Calculations on BuPO3H2 adsorbed on amorphous SiO2 with 2.1 OSiMe3 and 2.1 OH per nm² (coverage 0.69 per nm², intact) with rev-vdW-DF2//r2SCAN+rVV10 (remark: not checked against measurements; one small patch, and a learned potential made the glass; the surface is metastable, as it has a lower form) yield an adsorbate binding energy Eb (more negative = stronger binding) of -1.30 eV.